{"formula": "bond scission of adsorbed CH2CHCHC that gives CHCHCHC* and H* on iridium (100)", "xc": "r2SCAN+rVV10//rev-vdW-DF2", "remark": "the same calculation in rev-vdW-DF2 missed its lab check", "activation barrier from the adsorbed reactant [eV]": 0.16}